{"compound": "a-InGaZnO4 (cooling rate 270 K/ps)", "system": "O atom (bonded to 1 In, 1 Ga and 2 Zn; 3.22 Å from the defect) at interstitial H (charge +1; as a hydroxyl; nearest metals Zn at 2.4 Å, Zn at 2.5 Å, Zn at 2.6 Å, Ga at 2.6 Å and In at 2.6 Å)", "method": "r2SCAN", "remark": "not checked against measurements; a learned potential made the glass; without the cell's charged background, about 0.2 eV higher per unit of positive charge; with the core hole its sign may differ", "O 1s binding energy shift in the initial-state approximation, relative to the O mean in the pristine film [eV]": -0.05, "initial-state contribution to the O 1s binding energy shift, referenced to the same atom with no defect present [eV]": 0.01}